Relaxed structures from a DFT study of Mg on Al's site at the As core of the 30° Shockley partial in AlAs (F-43m)

They can include metastable forms and reference structures, such as a clean host or a free molecule. Learned potentials proposed many of the starting structures, and made any amorphous part.

The defect in the dipole's cell (Al287As288Mg, charge +1), relaxed in r2SCAN:
576
Lattice="21.4726 -19.6914 0.9582 20.3661 19.6914 -0.876 0 0 16.0645" pbc="T T T"
As 12.512 9.416 -0.38
Al 14.847 10.227 -0.264
Al 28.769 10.236 -0.31
As 17.211 6.132 -0.212
As 24.183 6.132 -0.168
Al 19.532 6.945 -0.173
Al 26.487 6.958 -0.215
As 19.511 9.405 -0.191
As 26.463 9.407 -0.228
Al 21.829 10.221 -0.181
As 14.874 12.698 -0.244
Al 17.21 13.507 -0.165
Al 24.147 13.498 -0.174
As 21.94 2.854 -0.088
Al 24.241 3.678 -0.101
As 21.833 12.68 -0.149
As 17.272 15.971 -0.084
As 24.168 15.955 -0.098
Al 19.609 16.805 -0.054
Al 22.069 0.399 0.037
Al 15.21 0.383 0.053
Al 26.893 -2.877 0.248
As 13.01 -0.528 0.181
Al 13.038 -2.936 0.316
As 29.338 -6.96 0.389
As 31.692 -3.618 0.402
Al 10.746 -6.3 0.475
Al 31.667 -6.111 0.484
As 10.786 -3.9 0.496
As 8.403 -7.02 0.597
Al 6.104 -2.901 0.718
Al 34.046 -2.827 0.809
As 6.11 -0.433 0.888
As 41.257 -0.421 1.044
Al 3.888 0.445 0.968
Al 38.96 0.416 1.097
As 34.181 -0.367 1.162
As 4.232 2.887 1.201
Al 6.602 3.678 1.263
As 6.653 6.143 1.37
Al 34.544 3.77 1.47
As 34.589 6.21 1.508
Al 8.999 6.934 1.546
As 11.429 2.793 1.625
As 32.236 3.029 1.646
Al 11.346 10.253 1.606
As 13.7 6.125 1.696
Al 29.944 7.026 1.676
As 29.939 9.461 1.684
As 9.572 -0.631 1.828
Al 13.748 3.656 1.758
As 20.704 6.131 1.844
As 27.658 6.151 1.785
Al 16.029 6.942 1.779
Al 23.017 6.948 1.84
As 16.018 9.408 1.755
As 22.99 9.404 1.825
Al 18.345 10.222 1.813
Al 25.303 10.221 1.789
As 18.363 12.686 1.844
As 25.297 12.673 1.818
As 18.453 2.858 1.884
As 25.413 2.86 1.912
Al 20.765 3.674 1.907
Al 27.704 3.698 1.862
Al 20.687 13.506 1.867
As 20.737 15.967 1.948
Al 23.058 16.803 1.934
As 30.077 -0.434 1.979
Al 11.79 0.367 2.045
Al 25.542 0.406 2.046
As 16.333 -0.418 2.106
As 23.251 -0.425 2.056
Al 18.623 0.406 2.063
As 18.757 -16.817 2.191
Al 21.079 -15.985 2.156
As 21.145 -13.527 2.239
Al 23.472 -12.71 2.248
As 21.08 -3.694 2.183
Al 16.444 -2.872 2.216
Al 23.392 -2.879 2.192
Al 16.536 -12.68 2.302
As 16.535 -10.232 2.328
As 23.492 -10.249 2.279
Al 18.85 -9.417 2.283
Al 25.82 -9.439 2.323
As 18.825 -6.964 2.267
As 25.81 -6.976 2.299
Al 21.14 -6.149 2.251
As 14.159 -3.738 2.333
As 28.093 -3.697 2.286
Al 30.409 -2.848 2.331
Al 32.205 0.677 2.301
Al 14.194 -6.18 2.363
Al 28.135 -6.16 2.372
Al 9.567 -3.026 2.425
As 30.493 -10.276 2.467
Al 11.896 -9.443 2.47
As 11.885 -7.005 2.505
As 32.84 -6.953 2.518
Al 7.24 -6.209 2.618
Al 35.183 -6.167 2.713
As 7.251 -3.764 2.678
As 35.241 -3.698 2.792
Al 7.484 0.402 2.765
Al 37.597 -2.888 2.89
As 2.819 -0.425 2.98
Al 0.539 0.422 3.018
As 37.809 -0.43 3.084
Al 35.518 0.39 3.157
As 7.811 2.819 3.263
As 35.668 2.864 3.424
Al 33.435 7.011 3.538
Al 10.192 3.573 3.572
As 10.179 6.065 3.576
As 12.512 9.407 3.635
Al 31.137 3.839 3.69
As 31.107 6.264 3.67
Al 12.508 6.924 3.682
Al 28.778 10.254 3.708
As 14.938 2.847 3.814
As 28.891 2.866 3.848
As 17.207 6.129 3.805
As 24.19 6.138 3.848
Al 19.53 6.945 3.843
Al 26.495 6.967 3.797
As 19.512 9.407 3.825
As 26.471 9.419 3.788
Al 14.845 10.221 3.752
Al 21.832 10.226 3.835
As 14.87 12.691 3.772
Al 24.163 13.511 3.841
As 21.948 2.858 3.927
Al 17.266 3.667 3.874
Al 24.248 3.683 3.911
As 21.844 12.688 3.866
Al 17.204 13.502 3.854
As 17.261 15.966 3.939
As 24.214 15.974 3.915
Al 28.994 0.395 4.023
Al 19.595 16.8 3.968
As 19.814 -0.421 4.066
As 26.702 -0.422 4.077
Al 15.086 0.397 4.068
Al 22.103 0.405 4.058
As 22.219 -16.81 4.158
Al 17.609 -15.985 4.212
Al 24.555 -15.983 4.173
As 17.62 -3.699 4.218
As 24.577 -3.699 4.22
Al 19.921 -2.875 4.186
As 12.751 -0.436 4.191
As 17.674 -13.526 4.29
As 24.627 -13.523 4.261
Al 19.993 -12.702 4.255
Al 26.964 -12.714 4.324
As 20.006 -10.243 4.287
As 26.996 -10.245 4.344
Al 22.327 -9.427 4.284
As 22.309 -6.968 4.266
Al 17.671 -6.151 4.28
Al 24.631 -6.158 4.292
Al 12.966 -2.887 4.307
Al 26.891 -2.873 4.259
As 13.075 -10.247 4.444
Al 15.386 -9.429 4.354
Al 29.33 -9.431 4.449
As 15.367 -6.986 4.352
As 29.344 -6.95 4.401
As 31.706 -3.593 4.392
Al 10.696 -6.148 4.5
Al 31.671 -6.092 4.489
As 10.653 -3.668 4.523
As 8.398 -6.992 4.616
Al 6.175 -2.903 4.729
Al 34.086 -2.863 4.802
As 6.412 -0.436 4.84
Al 4.081 0.412 4.949
Al 32.291 0.676 4.9
As 41.217 -0.427 5.081
Al 38.937 0.419 5.126
As 34.43 -0.445 5.198
As 4.262 2.87 5.207
Al 6.617 3.671 5.266
As 6.662 6.138 5.372
Al 34.579 3.777 5.454
As 34.603 6.215 5.523
Al 9.007 6.924 5.55
Al 11.345 10.253 5.617
As 11.392 2.784 5.682
As 32.294 3.006 5.662
As 13.692 6.113 5.719
Al 29.946 7.029 5.691
As 29.941 9.465 5.704
Al 13.738 3.642 5.794
Al 27.71 3.699 5.834
As 27.661 6.153 5.797
Al 16.025 6.937 5.798
As 16.016 9.404 5.772
As 22.991 9.406 5.84
Al 18.345 10.22 5.83
Al 25.303 10.221 5.804
As 25.295 12.673 5.839
As 18.462 2.86 5.9
As 25.419 2.862 5.925
Al 20.773 3.677 5.921
As 20.706 6.134 5.858
Al 23.019 6.951 5.852
As 18.365 12.685 5.86
Al 20.69 13.507 5.881
Al 23.067 16.809 5.939
As 16.338 -0.424 6.047
As 30.307 -0.356 6.027
Al 18.629 0.407 6.04
As 20.744 15.969 5.959
As 23.263 -0.422 6.088
Al 25.554 0.408 6.068
As 18.752 -16.814 6.203
Al 21.073 -15.98 6.174
As 21.089 -3.693 6.208
Al 16.446 -2.878 6.21
Al 23.4 -2.877 6.212
As 21.143 -13.521 6.256
Al 16.548 -12.68 6.315
Al 23.468 -12.698 6.266
As 23.494 -10.238 6.295
Al 18.857 -9.416 6.302
Al 25.823 -9.426 6.34
As 18.832 -6.963 6.291
As 25.822 -6.96 6.313
Al 21.146 -6.149 6.271
As 14.151 -3.719 6.291
As 28.125 -3.668 6.291
Al 30.447 -2.804 6.324
Al 11.662 0.384 6.256
As 16.544 -10.234 6.353
Al 14.195 -6.17 6.353
Al 28.149 -6.137 6.38
As 30.495 -10.283 6.475
Al 11.899 -9.444 6.451
As 11.89 -7.006 6.454
As 32.837 -6.952 6.527
Al 7.24 -6.214 6.649
Al 9.544 -3.011 6.65
Al 35.184 -6.181 6.734
As 7.235 -3.771 6.732
As 35.242 -3.714 6.817
Al 37.595 -2.892 6.915
As 2.86 -0.415 6.928
Al 0.567 0.421 6.998
Al 7.368 0.436 6.971
As 37.815 -0.432 7.14
Al 35.555 0.451 7.179
As 9.544 -0.604 7.259
As 7.781 2.859 7.298
As 35.69 2.899 7.436
Al 33.437 7.029 7.542
Al 10.176 3.602 7.623
Al 31.117 3.797 7.649
As 10.171 6.087 7.595
As 12.512 9.415 7.649
As 31.122 6.23 7.677
Al 12.506 6.934 7.701
Al 28.771 10.241 7.727
As 14.967 2.856 7.832
As 17.215 6.141 7.822
Al 26.491 6.961 7.807
As 19.513 9.41 7.842
As 26.466 9.411 7.804
Al 14.849 10.221 7.771
As 14.876 12.691 7.793
As 21.946 2.857 7.943
As 28.867 2.896 7.859
Al 17.282 3.683 7.889
Al 24.247 3.683 7.921
As 24.186 6.136 7.863
Al 19.536 6.951 7.858
Al 21.832 10.226 7.851
As 21.836 12.684 7.883
Al 17.211 13.503 7.871
Al 24.152 13.503 7.859
As 24.175 15.96 7.934
Al 29.049 0.453 7.976
As 17.273 15.968 7.957
Al 19.612 16.803 7.985
As 13.002 -0.464 8.123
As 19.783 -0.416 8.077
As 26.766 -0.414 8.081
Al 15.246 0.411 8.06
Al 22.083 0.403 8.071
As 22.227 -16.811 8.167
Al 17.637 -15.973 8.233
Al 24.564 -15.985 8.178
As 17.603 -3.691 8.231
As 24.595 -3.689 8.237
Al 19.909 -2.87 8.199
As 17.684 -13.518 8.31
As 24.63 -13.524 8.267
Al 20.001 -12.695 8.274
Al 26.968 -12.721 8.333
As 20.014 -10.239 8.306
Al 22.334 -9.422 8.303
As 22.32 -6.963 8.285
Al 24.642 -6.15 8.308
Al 17.661 -6.146 8.295
Al 13.027 -2.922 8.317
Al 26.915 -2.871 8.266
As 26.996 -10.25 8.356
Al 15.376 -9.419 8.365
As 15.351 -6.971 8.36
As 29.339 -6.95 8.411
As 31.688 -3.609 8.404
As 13.055 -10.218 8.461
Al 29.328 -9.431 8.456
Al 10.751 -6.298 8.508
Al 31.668 -6.108 8.504
As 10.785 -3.89 8.522
As 8.408 -7.013 8.634
Al 6.112 -2.897 8.753
Al 34.052 -2.901 8.809
As 6.157 -0.425 8.901
Al 3.917 0.444 8.994
As 34.324 -0.429 9.134
As 41.269 -0.423 9.098
Al 38.979 0.418 9.15
As 4.236 2.888 9.232
Al 6.602 3.685 9.302
As 6.653 6.15 9.396
Al 34.608 3.788 9.465
As 34.597 6.22 9.53
Al 32.257 0.672 9.551
Al 8.996 6.952 9.562
Al 11.346 10.256 9.634
As 11.439 2.818 9.675
As 32.281 3.047 9.675
As 13.706 6.138 9.731
Al 29.953 7.013 9.7
As 29.945 9.452 9.719
As 9.617 -0.603 9.792
Al 13.761 3.673 9.806
As 27.66 6.159 9.813
Al 16.035 6.95 9.817
As 16.022 9.415 9.792
Al 18.349 10.225 9.848
Al 25.306 10.227 9.819
As 25.303 12.68 9.85
As 18.46 2.863 9.92
As 25.413 2.861 9.938
Al 20.77 3.68 9.938
Al 27.694 3.711 9.859
As 20.707 6.137 9.875
Al 23.019 6.954 9.868
As 22.993 9.41 9.856
As 18.367 12.688 9.88
Al 20.691 13.508 9.902
As 20.743 15.969 9.984
Al 23.066 16.804 9.969
As 16.339 -0.416 10.111
As 23.273 -0.42 10.088
As 30.196 -0.407 10.082
Al 11.83 0.395 10.066
Al 18.625 0.409 10.078
Al 25.571 0.41 10.066
As 18.766 -16.814 10.226
Al 21.088 -15.982 10.193
As 21.089 -3.689 10.217
Al 16.444 -2.871 10.238
Al 23.402 -2.875 10.223
As 21.15 -13.523 10.273
Al 16.549 -12.675 10.329
Al 23.477 -12.705 10.283
As 23.498 -10.243 10.313
Al 18.855 -9.413 10.315
As 18.83 -6.96 10.301
As 25.821 -6.965 10.331
Al 21.146 -6.145 10.284
As 14.153 -3.723 10.336
As 28.118 -3.679 10.315
As 16.54 -10.228 10.362
Al 25.826 -9.431 10.356
Al 14.191 -6.169 10.379
Al 28.148 -6.151 10.4
Al 30.452 -2.874 10.367
As 30.491 -10.262 10.486
Al 11.897 -9.435 10.501
As 11.883 -6.993 10.543
As 32.838 -6.949 10.545
Al 9.579 -2.999 10.454
Al 7.247 -6.197 10.653
Al 35.182 -6.173 10.749
As 7.264 -3.75 10.709
As 35.231 -3.697 10.83
Al 7.52 0.423 10.783
Al 37.59 -2.893 10.925
As 2.842 -0.423 11.011
As 37.765 -0.425 11.126
Al 0.556 0.421 11.059
Al 35.501 0.469 11.18
As 7.826 2.839 11.29
As 35.677 2.909 11.46
Al 10.2 3.645 11.612
As 10.172 6.121 11.586
Al 33.444 7.007 11.566
Al 31.086 3.8 11.71
As 31.121 6.227 11.697
Al 12.511 6.944 11.716
As 12.515 9.424 11.665
Al 28.78 10.259 11.736
As 17.213 6.136 11.839
Al 26.49 6.973 11.825
As 26.472 9.424 11.818
Al 14.848 10.232 11.787
As 14.869 12.705 11.811
As 14.944 2.856 11.851
As 28.844 2.896 11.882
Al 17.265 3.674 11.908
Al 24.241 3.687 11.937
As 24.187 6.141 11.877
Al 19.534 6.949 11.876
As 19.516 9.41 11.858
Al 21.835 10.228 11.867
As 21.848 12.689 11.899
Al 17.206 13.508 11.887
Al 24.167 13.513 11.874
As 24.222 15.976 11.948
As 21.944 2.859 11.957
As 17.258 15.973 11.973
Al 19.595 16.802 12
As 12.81 -0.429 12.14
As 19.799 -0.418 12.091
As 26.73 -0.423 12.105
Al 15.093 0.396 12.072
Al 22.091 0.405 12.078
Al 28.996 0.46 12.063
As 22.225 -16.811 12.195
Al 17.637 -15.971 12.249
Al 24.561 -15.984 12.208
As 17.61 -3.694 12.247
Al 19.913 -2.872 12.214
As 17.677 -13.516 12.326
As 24.63 -13.524 12.293
Al 19.998 -12.696 12.289
As 20.008 -10.238 12.321
Al 22.331 -9.423 12.317
As 22.313 -6.964 12.3
Al 24.637 -6.155 12.326
Al 17.665 -6.147 12.31
As 24.586 -3.693 12.253
Al 12.973 -2.851 12.315
Al 26.906 -2.881 12.293
Al 26.967 -12.715 12.358
As 26.995 -10.247 12.377
Al 15.382 -9.423 12.383
As 15.358 -6.977 12.376
As 29.338 -6.954 12.435
As 31.688 -3.62 12.443
As 13.071 -10.251 12.474
Al 29.329 -9.435 12.48
Al 10.694 -6.112 12.535
Al 31.669 -6.119 12.529
As 8.402 -6.986 12.647
As 10.651 -3.624 12.569
Al 6.184 -2.896 12.764
Al 34.05 -2.892 12.839
As 6.444 -0.432 12.865
Al 4.106 0.411 12.979
As 41.196 -0.424 13.11
As 34.3 -0.417 13.162
Al 38.909 0.423 13.169
As 4.268 2.869 13.239
Al 6.624 3.666 13.303
As 6.667 6.136 13.404
Al 34.599 3.785 13.51
As 34.593 6.218 13.562
Al 9.009 6.934 13.584
Al 32.247 0.672 13.705
As 11.367 2.887 13.651
As 32.269 3.05 13.714
As 13.704 6.137 13.748
Al 29.945 7.02 13.72
As 29.941 9.457 13.727
Al 11.347 10.254 13.654
Al 13.7 3.666 13.809
As 27.653 6.163 13.828
Al 16.03 6.95 13.831
As 16.022 9.416 13.804
Al 25.3 10.216 13.837
As 18.457 2.858 13.933
Al 27.677 3.716 13.893
As 20.705 6.131 13.891
Al 23.016 6.947 13.886
As 22.988 9.401 13.872
Al 18.349 10.226 13.862
As 18.368 12.689 13.89
As 25.29 12.665 13.872
Al 20.693 13.509 13.912
As 25.398 2.861 13.953
Al 20.767 3.674 13.955
As 20.746 15.97 13.988
Al 23.07 16.809 13.969
As 16.318 -0.419 14.084
As 23.241 -0.426 14.104
As 30.17 -0.418 14.109
Al 18.609 0.403 14.073
Al 25.528 0.408 14.087
As 18.748 -16.813 14.246
Al 21.075 -15.981 14.21
As 21.08 -3.693 14.237
Al 16.43 -2.871 14.241
Al 23.392 -2.88 14.242
As 21.142 -13.523 14.29
Al 23.469 -12.701 14.3
As 23.494 -10.241 14.328
Al 18.852 -9.415 14.334
As 18.824 -6.961 14.322
As 25.817 -6.967 14.349
Al 21.14 -6.149 14.303
As 14.136 -3.71 14.317
As 28.109 -3.683 14.338
Mg 11.641 0.406 14.284
Al 16.545 -12.676 14.352
As 16.536 -10.229 14.384
Al 25.823 -9.433 14.375
Al 14.188 -6.156 14.381
Al 28.144 -6.155 14.423
Al 30.443 -2.88 14.405
As 30.495 -10.276 14.51
Al 11.896 -9.441 14.481
As 11.885 -7.001 14.481
As 32.837 -6.953 14.569
Al 7.232 -6.22 14.679
Al 9.522 -2.979 14.72
Al 35.177 -6.16 14.771
As 7.226 -3.784 14.764
As 35.219 -3.683 14.864
Al 37.58 -2.887 14.947
As 2.861 -0.414 14.949
Al 0.566 0.42 15.019
Al 7.354 0.409 15.039
As 37.73 -0.421 15.159
Al 35.448 0.453 15.277
As 7.774 2.845 15.332
As 9.491 -0.615 15.402
As 35.664 2.899 15.496
Al 10.172 3.611 15.61
As 10.165 6.098 15.637
Al 33.429 7.026 15.592
As 31.108 6.241 15.712
Al 12.503 6.934 15.729
As 14.942 2.838 15.847
Al 31.078 3.81 15.755
As 28.834 2.893 15.892
Al 17.258 3.67 15.916
As 19.767 -0.417 16.112
As 26.686 -0.424 16.103
Al 28.949 0.45 16.07
As 22.228 -16.813 16.2
Al 24.566 -15.988 16.209
Al 19.898 -2.871 16.232
Al 17.619 -15.977 16.273
As 17.674 -13.521 16.345
As 24.632 -13.527 16.299
Al 19.994 -12.7 16.307
As 20.007 -10.243 16.336
Al 22.328 -9.427 16.335
As 22.311 -6.969 16.315
Al 24.632 -6.158 16.342
Al 17.653 -6.143 16.328
As 17.591 -3.689 16.263
As 24.578 -3.699 16.268
Al 26.972 -12.727 16.366
As 26.996 -10.256 16.391
Al 15.37 -9.414 16.399
As 15.342 -6.965 16.392
As 13.051 -10.22 16.491
Al 29.329 -9.44 16.497
